First-principles data

anatase TiO2(101) without adsorbates, top Ti atom (originally bonded to 5 O) carrying 3 acac (the surface has 3 H on its O atoms), cell area 1.55 nm²
functional: r2SCAN+rVV10
remark: a state may be metastable; crowded by its periodic images
Bader charge of the Ti atom: 2.37 e
total Bader charge of the ligands: -1.75 e
outward displacement of the Ti atom: 2.83 Å
length of the Ti atom's shortest bond to the surface: 1.79 Å
number of the Ti atom's remaining bonds to the surface: 1